{"compound": "LaAgSe2", "space_group": "P212121", "method": "PET-OMat-S+D3(BJ) (machine-learned potential)", "isotropic shear modulus μ (Hill approximation) [GPa]": 19.29, "Hill-averaged Young's modulus [GPa]": 51.16, "νH": 0.326, "longitudinal wave speed cL in a polycrystal [km s⁻¹]": 3.441, "vt (polycrystal) [km s⁻¹]": 1.748, "Debye temperature from elastic wave velocities [K]": 195.3}
{"compound": "vacancy-ordered double perovskite Cs2SnBr6", "space_group": "Fm-3m", "method": "GGA-PBE", "isotropic shear modulus μ (Hill approximation) [GPa]": 4.52, "Hill-averaged Young's modulus [GPa]": 11.48, "C11 [GPa]": 12.80, "C12 [GPa]": 6.09, "C44 [GPa]": 5.51}